First-principles data

[r2SCAN meta-GGA] Cu at the fcc Rh Σ5 (210)[001] symmetric tilt GB, solute on the roomiest Rh site, 0.81 nm² of boundary per solute atom (remark: this method missed its lab check): segregation energy from a substitutional site in bulk Rh (negative if bound) = -0.05 eV